First-principles data

compound	symmetry	system	functional	remark	result
Cl occupying the oxygen site in a-In2O3	-	on a fourfold-coordinated O site with In neighbors at 2.05, 2.11, 2.20 and 2.23 Å in the defect-free host	HSE06 (relaxed in HSE06)	a learned potential made the glass; not checked against measurements; one site in one model	Fermi level, counted upwards from the conduction band minimum, at which the ion takes two electrons and parts into a neutral O vacancy and a distant ion (charge +1) 0.61 eV
amorphous In-Ga oxide (In:Ga = 1:1)	-	O atom (bonded to 1 In and 2 Ga; 2.60 Å from the defect) at an O vacancy with one H 2.1 Å away (charge -1; as H on metal; the missing O was bonded to 2 In and 1 Ga; the metals nearest to the vacant site are Ga at 1.6 Å, In at 2.0 Å, In at 2.2 Å, In at 3.7 Å and Ga at 3.7 Å)	LAK on r²SCAN geometries	such values missed their lab check; a learned potential made the glass; it may ionize in a larger cell; metals trap two of the electrons, and in HSE06 such forms are almost never as stable as charge +1	quadrupole coupling C_Q of ¹⁷O 5.39 MHz
the aqueous oxidation of the Si-H bond of SiH2(GeH3)-H (a cluster model of SiGe) by peracetic acid	-	3 further explicit waters, etchant at 1 mol/L, an alternative to the lowest path found, one-step oxidation	r²SCAN-D4/SMD//B3LYP-D4	this method missed its lab check	Gibbs energy barrier at 25 °C (largest rise from the reactants or any minimum reached first) 95.7 kJ/mol
InP (110) surface, bare before adsorption, with 5.4 × 10¹⁴ I atoms/cm² adsorbed	-	1.47 nm^2 surface supercell	r²SCAN+rVV10	a rebuilt layer, which a real surface needn't reach; from a provisional projection	mean ICOHP of the intact back bonds to P before the modification (surface In bonded to 1 I of the added atoms) -4.62 eV; mean ICOHP of the intact back bonds to P after the modification (surface In bonded to 1 I of the added atoms) -4.45 eV
alpha-alumina	R-3c	substitutional osmium impurity at the aluminum site, ground-state configuration in each charge state	DFT-HSE06	the supercell may bias an open shell's anisotropy; not checked against measurements	change in formation energy at a hydrostatic volume change of -1.5% (charge +1, Fermi level at the valence band top) 179 meV; change in formation energy at a hydrostatic volume change of +1.5% (charge +1, Fermi level at the valence band top) -170 meV; change in formation energy at -2% biaxial strain in the (001) plane (charge +1, Fermi level at the valence band top) 418 meV; change in formation energy at +2% biaxial strain in the (001) plane (charge +1, Fermi level at the valence band top) -200 meV; change in formation energy at -1% strain under uniaxial stress along [100] in the most favourable orientation (charge +1, Fermi level at the valence band top) 58 meV; change in formation energy at +1% strain under uniaxial stress along [100] in the most favourable orientation (charge +1, Fermi level at the valence band top) -44 meV
aqueous-phase ligand exchange equilibrium [Rh(H2O)6]³⁺ + C6H5N3 ⇄ [Rh(C6H5N3)(H2O)5]³⁺ + H2O	-	ligand, in any protonation state: benzotriazole	LC-ωPBE-D3(BJ)/SMD//B3LYP-D4 with no outer waters	the same calculation in ωB97M-V/SMD missed its lab check; the method's mean absolute error on like measurements is 10.4 log units	log10 of the binding constant at 25 °C 8.8
reaction Ir(cod)(Cp)* + O* → Ir(cyclo[CCH2CH2CHCHCH2CH2CH])(Cp)* + OH* on Ir(211) precovered with 7.7 O per nm²	-	1.82 nm² cell, cod: 1,5-cyclooctadiene	rev-vdW-DF2	this method missed its lab check on clean surfaces' barriers; the clean surface was searched harder than the layer; it binds differently on the clean surface; the clean surface's cell may differ in width	energy of the transition state less that on the clean surface, both relative to the gas 1.89 eV
initially bare rutile-phase TiO2(110) with O replaced by Br (2 Br per O) at an areal density of 5.2 O nm⁻²	-	removal of one surface atom as TiBr4(g), 1.15 nm^2 surface supercell	r²SCAN+rVV10	not checked against measurements; a rebuilt layer, which a real surface needn't reach; an upper bound; sensitive to the slab's thickness	removal energy (at the easiest site found, with any ligands taken from the surface) 2.33 eV
elementary step SiCl3I* + * → SiCl3* + I* on Mo5Si3(110) with Si termination	-	-	rev-vdW-DF2	this method missed its lab check	activation barrier from the adsorbed reactant 0.20 eV; energy of the transition state relative to the gas-phase reactant -0.44 eV
2H-MoTe2 (P63/mmc) with As on 1.56% of the Te sites (4.1×10²⁰ cm⁻³)	-	bulk layered crystal, periodic array of neutral dopants, at the undoped r2SCAN+rVV10 lattice, no spin-orbit coupling	TASK on r²SCAN+rVV10 geometries	not checked against measurements	shift on doping of the lowest level into which the valence band edge splits (minority spin) -0.344 eV; spectral weight of the lowest level into which the valence band edge splits (minority spin) 13 %; shift on doping of the second-lowest level into which the valence band edge splits (minority spin) 0.108 eV; spectral weight of the second-lowest level into which the valence band edge splits (minority spin) 85 %
clean Ge(100)-p(2×2) (buckled dimers) + 0.8 HCl/nm²	-	recoil ejection of H from the surface, PKA: H with 1 H–Ge bond to the surface, depth from topmost atom: 0.52 Å, E_PKA = 3.266 eV, direction: outward normal, cell: 1.28 nm², temperature: 0 K, one trajectory	r²SCAN molecular dynamics	-	magnetic moment within the H's atomic spheres (at 2.28 fs) 0.00 μB; magnetic moment within the H's atomic spheres (at 5.35 fs) 0.00 μB; magnetic moment within the H's atomic spheres (at 10 fs) 0.33 μB; magnetic moment within the H's atomic spheres (at 16.69 fs) 0.36 μB
reaction MoF6* → MoF5* + F* on Si-terminated Mo3Si(110) precovered with 5.9 CH3 per nm²	-	cell cross-section 1.35 nm^2	harmonic transition-state theory on optB88-vdW//rev-vdW-DF2	the same calculation in rev-vdW-DF2 missed its lab check on clean surfaces' barriers; the layer rearranges into a higher form than its reference, and a lower one may exist; DFT didn't follow the whole path; may be too fast, as any rise to the separated fragments isn't counted	log10 of the forward rate constant in s⁻¹ (200 °C) 5.0; log10 of the forward rate constant in s⁻¹ (300 °C) 6.1; log10 of the forward rate constant in s⁻¹ (400 °C) 6.9
baddeleyite (zirconia)	-	nitrogen–nitrogen complex (N(O)–N(O)), charge +2, spin 1, on the O site with 3 Zr at a mean 2.09 Å and the O site with 3 Zr at a mean 2.09 Å, about C1 symmetry, nucleus: Zr with 6 O at 2.07 to 2.26 Å and 1 N at 2.28 Å, 2.28 Å from the atom with the most spin	r²SCAN on HSE06 geometries	the ground state is unsure; the isotropic part is numerically unsure by about 3 MHz; the isotropic part lacks core polarization; in a test radical the isotropic part was over 25% off the all-electron value	isotropic ⁹¹Zr hyperfine coupling a -18.6 MHz
diamond (carbon)	-	carbon–hydrogen complex (C(i)–H(i)), total spin moment of 0 μB in the +1 charge state and 1 μB in the 0 charge state	DFT-r2SCAN	such values missed their lab check	relaxation energy (charge +1, from the geometry of charge 0) 0.11 eV; Huang Rhys factor (charge +1, from the geometry of charge 0) 1.2; effective phonon energy (charge +1, along the +1/0 configuration coordinate) 89 meV; relaxation energy (charge 0, from the geometry of charge +1) 0.11 eV; Huang Rhys factor (charge 0, from the geometry of charge +1) 1.2; effective phonon energy (charge 0, along the +1/0 configuration coordinate) 91 meV
4-layer GaS with AbbA BccB CbbC BccB stacking	-	stacking order: bottom → top, anions: uppercase	optB86b-vdW	not checked against measurements	spacing between the facing atomic planes of layers 1 and 2 (from the bottom) 3.123 Å; spacing between the facing atomic planes of layers 2 and 3 (from the bottom) 3.154 Å; spacing between the facing atomic planes of layers 3 and 4 (from the bottom) 3.161 Å
amorphous In-Zn oxide (In:Zn = 2:1)	-	O atom (neighbours In at 2.17 Å (which has 5 O), In at 2.18 Å (4 O), In at 2.26 Å (6 O), In at 2.30 Å (6 O); 3.77 Å from the defect) at an O vacancy (charge 0; the missing O was bonded to 2 In and 1 Zn; nearest metals In at 1.5 Å, In at 1.9 Å, Zn at 2.1 Å, Zn at 3.6 Å and In at 3.6 Å)	HSE06 on r²SCAN geometries	such values missed their lab check; a learned potential made the glass; includes a lasting rearrangement of the glass	quadrupole coupling C_Q of ¹⁷O -1.53 MHz; field-gradient asymmetry η 0.39
6-layer stack of BN in Ab Bc Ca Bc Ca Ab stacking	-	stacking order: bottom → top, anions: uppercase	DFT (LDA)	not checked against measurements	mean electrostatic potential at layer 2's atoms minus layer 1's (from the bottom) 163.3 mV; mean electrostatic potential at layer 3's atoms minus layer 2's (from the bottom) 141.6 mV; mean electrostatic potential at layer 4's atoms minus layer 3's (from the bottom) -136.7 mV; mean electrostatic potential at layer 5's atoms minus layer 4's (from the bottom) 142.5 mV; mean electrostatic potential at layer 6's atoms minus layer 5's (from the bottom) 131.3 mV
In-Zn-O in the amorphous phase (In:Zn at. ratio 5:1)	-	H atom (neighbours In at 1.73 Å (which has 6 O), In at 2.19 Å (5 O); nearest O at 2.33 and 2.50 Å) at an O vacancy with one H 2.8 Å away (charge -1; as H on metal; the missing O was bonded to 3 In; the metals nearest to the vacant site are In at 1.5 Å, In at 1.9 Å, In at 2.3 Å, In at 2.8 Å and In at 3.4 Å)	HSE06 on r²SCAN geometries	such values missed their lab check, which had only other elements; a learned potential made the glass; metals trap two of the electrons, and in HSE06 such forms are almost never as stable as charge +1	quadrupole coupling C_Q of ²H 0.073 MHz; field-gradient asymmetry η 0.07
(101) surface of α-cristobalite SiO2 with 4.9 Q³ silanols/nm²	-	band of the bend of OH bonded to Hf and Si (one mode per cell) at the reacting site before the step O-HfBr3* + H2O → O-HfBr2(OH)* + HBr (earlier: HfBr4 binds at O-H and loses Br as HBr), supercell cross-section 1.6 nm²	rev-vdW-DF2	not checked against measurements	infrared intensity (per cell, field normal to the surface) 110 km/mol
clean TiN(100) surface	-	Al atom (in AlCl2; bonded to 2 Cl, and to N and Ti of the surface) of the adsorbed product of the step AlCl3 → AlCl2* + Cl*, adsorption density 0.86 nm⁻²	RPBE ΔSCF on r²SCAN+rVV10 geometries	not checked against measurements; the product may have lower forms	core-level Al 2p3/2 binding-energy shift (relative to Al bonded to 3 Cl in gaseous AlCl3, after adding the adsorbate-free surface's work function) -6.30 eV
hydroxylated m-HfO2(-111) with 2.3 terminal and 2.3 bridging OH per nm²	-	reaction OH* + H2O2 → OOH* + H2O (surface group's replacement), slab area 1.31 nm² per cell	transition-state theory on rev-vdW-DF2//r²SCAN+rVV10	not checked against measurements; the barrier may be largely the molecule's release from another site; the products lie above the transition state; the reference surface relaxed to a lower form; the surface rearranged as it relaxed	log10 of the rate constant of crossing the barrier in s⁻¹ (from the adsorbed state, 100 °C) 8.9; log10 of the rate constant of crossing the barrier in s⁻¹ (from the adsorbed state, 200 °C) 9.8; log10 of the rate constant of crossing the barrier in s⁻¹ (from the adsorbed state, 300 °C) 10.3; log10 of the rate constant of crossing the barrier in s⁻¹ (from the adsorbed state, 400 °C) 10.7
In-Ga-O in the amorphous phase (In:Ga at. ratio 2:1)	-	O atom (bonded to 2 In and 1 Ga; 3.64 Å from the defect) at interstitial H (charge +1; as a hydroxyl; nearest metals In at 2.5 Å, Ga at 2.6 Å, In at 2.6 Å, Ga at 2.8 Å and In at 2.8 Å)	DFT-r2SCAN	not checked against measurements; a learned potential made the glass; without the cell's charged background, about 0.2 eV higher per unit of positive charge; with the core hole its sign may differ	initial-state O 1s binding-energy shift (relative to its element's mean in the defect-free film) -0.45 eV; initial-state O 1s binding-energy shift (relative to the same atom without the defect) 0.16 eV
clean Co(0001)	-	C atom (bonded to N and 2 C) of intact adsorbed benzotriazole, adsorption density 1.19 nm⁻²	r²SCAN+rVV10	-	bond length C-N 1.36 Å; shortest bond length C-C 1.41 Å; longest bond length C-C 1.42 Å; height above the adsorbate-free surface's top heavy atom 2.3 Å
reaction Mo((CH3)3CN)2(N(CH3)2)2* → Mo((CH3)3CN)(N(CH3)2)2* + (CH3)3CN* on Mo(110) precovered with 14.3 Al per nm²	-	cell cross-section 1.75 nm^2	harmonic transition-state theory on rev-vdW-DF2	this method missed its lab check on clean surfaces' barriers; the saddle has no imaginary mode on a rigid slab; may be too fast, as any rise to the separated fragments isn't counted	log10 of the forward rate constant in s⁻¹ (200 °C) 6.4; log10 of the forward rate constant in s⁻¹ (300 °C) 7.4; log10 of the forward rate constant in s⁻¹ (400 °C) 8.1; log10 of the reaction probability per collision from the gas (300 °C) 0.0